DFT results

According to HSE06, hydrogen at an interstitial site near the junction of monoclinic-phase HfO2(001) and amorphous SiO2 (5.6 Å from interface 2 on the monoclinic HfO2 side, bound to 1 O in charge state +1 and 3 Hf in charge state -1) (remark: one site in one model; a metastable level; the H stays a proton, with its electrons on the stack's own atoms; this method missed its lab check) has a vertical level above valence band of monoclinic HfO2 (charge 0 to +1) of 4.22 eV, a relaxation energy after the vertical transition (charge 0 to +1) of 1.16 eV and a mass-weighted displacement ΔQ between the charge states (+1/0) of 3.0 amu^½ Å.